- stannite CdCu2SiTe4: DFT-LDA calculated energy gap 0.4 eV
- TiAgScSe4 in Imma, in the unit cell of ScAgZrSe4: PBE0 calculated Eg^dir 1.318 eV